CaAgAs (11-20) (P6_3/mmc, hexagonal), 6.6 Å thick film | DFT (r2SCAN) | γ_surf: 0.95 J/m^2
W4Mo2Ir3Ag3 (Pm) | vdW-DF | electronic density of states near the Fermi level (within about 0.4 eV): 0.669 states/eV per atom
BaZrTe6 (Amm2, orthorhombic), atomically thin sheet, 1 layer thick | DFT (r2SCAN) (remark: doubtful: it includes the strain energy of another functional's geometry) | E_form: -0.77 eV/atom
wurtzite aluminium arsenide (P6_3mc, hexagonal), neutral Al monovacancy, supercell of 36 atoms | DFT (PBEsol) | average outward displacement of the defect's nearest neighbors: -0.174 Å | maximum displacement of a host atom from its unrelaxed position: 0.327 Å